| compound | space group | case | functional | remark | result | experiment |
|---|---|---|---|---|---|---|
| CdTe | #61 | (100) facet, 7.8 Å film | LDA | - | ionization potential 5.6 eV | CdTe (phase not stated): ionisation energy 5.78 eV (p-type, quoted as hole affinity) |
| V3FeGaSe8 | R3m | neutral Se vacancy (next to 1 Fe, 1 Ga and 2 V), 26-atom cell, from the pure elements | r²SCAN | - | defect formation energy 1.8 eV | - |
| Co3GaN | #166 | P substituting for N, 1 in 7 | PBEsol+DMFT | - | largest lasting moment of a d shell in the paramagnet 0.541 μB; largest instantaneous moment of a d shell 1.520 μB | - |
| B5N3PAs | #44 | Si substituting for P, 1 in 5 | AK13 | - | computed widest gap near the Fermi level 1.095 eV; computed gap between filled and empty levels 0.000 eV | - |
| IrAsTe | #14 | (010) facet, 12.3 Å film | GW (G0W0@r²SCAN) | - | computed band gap 0.5 eV | - |
| half-Heusler TiIrAs | - | (110) facet, 4.2 Å film | GGA-PBEsol | - | surface energy 1.9 J/m² | - |
| Ba2CuO3 | #71 | Ta substituting for Cu, 1 in 5 | HSE | - | density of states within about 0.4 eV of the Fermi level 0.114 states/eV per atom | - |
| Cs2Al2P2S | #12 | neutral P on the S site, 35-atom cell | TASK | doubtful | computed widest gap near the Fermi level 1.538 eV | - |
| Pt8PdAl2 | #12 | - | PET-OMat-S (machine-learned potential) | - | energy of formation -0.5 eV per atom | - |
| MgAl6HfN8 | #12 | - | HSE | - | computed widest gap near the Fermi level 2.409 eV; computed gap between filled and empty levels 2.409 eV | - |
| In | #176 | (10-11) facet, 8.2 Å film | HSE | - | computed band gap 0.0 eV | bulk In (I4/mmm): band gap 0 eV (a metal, no gap) |
| ordered Sn0.5Si0.5BiTe3 | #157 | - | LDA | doubtful: it includes the strain energy of another functional's geometry | energy of mixing from SnBiTe3 and SiBiTe3 in the P-31m structure 5.546 meV/atom | - |